With HSE06 hybrid DFT, we obtain for Mg on Si's site in 3C-SiC (space group F-43m) (net spin 1 μB at charge -1 and 0 μB at charge -2) (remark: such energies were too low in their lab check) a vertical photoluminescence energy for electron capture at charge -1 of 0.54 eV, a vertical photoionization energy for electron emission from charge state -2 of 1.34 eV, a photon energy of vertical emission on hole capture at charge -2, if radiative of 0.89 eV and a vertical excitation energy from the VBM to the defect level, initial charge state -1 of 1.69 eV.